DFT results

oxygen interstitial (O_i) in low-density amorphous InGaZnO$_{4}$, density 4.75 g/cc, at a site where it rests at charge 0 as a peroxide ion, with O bonded to Zn at 1.96 Å, Ga at 2.13 Å, and O bonded to Zn at 2.02 Å, In at 2.16 Å by HSE06 (relaxed in HSE06) (remark: a learned potential made the glass; not checked against measurements, and a related check on crystals missed; one site in one model) => (−/0) acceptor level below the conduction band 1.08 eV, (2−/−) double acceptor level below the conduction band 0.86 eV, (2−/0) transition level above the valence band 1.75 eV, (−/0) acceptor level above the valence band 1.64 eV, (2−/−) double acceptor level above the valence band 1.86 eV